First-principles data

## adsorbate-free Mo(110), surface Mo atom (bonded to 10 Mo, and to Si and C of the adsorbate; 0.1 Å above the adsorbate-free surface's top heavy atom) beside the adsorbed product of the step SiMe3* → SiMe2* + Me* (earlier: SiMe3(NMe2) dissociates at its bond to NMe2), adsorbed at an areal density of 0.89/nm²
r²SCAN+rVV10 results
remark: the product may have lower forms
shortest bond length Mo-Mo: 2.66 Å
longest bond length Mo-Mo: 3.21 Å
bond length Mo-Si (to the adsorbate): 2.65 Å
bond length Mo-C (to the adsorbate): 2.68 Å